| formula | symmetry | theory | result |
|---|---|---|---|
| Mg(OH)<sub>2</sub>·H<sub>2</sub>O | C2 | HSE06 | calculated direct band gap 5.06 eV |
| MnNiAs | Pnma | r2SCAN+rVV10 | average volume per atom 13.7 A^3/atom |